Calculated properties

Compound  Space group  Functional  Result
SnGe4C  #119  r²SCAN  theoretical band gap 0.00 eV
AgRbSi2  #123  r2SCAN+D3(BJ)  minimum optical phonon frequency ω_min at the Γ point (imaginary modes negative) 27.83 1/cm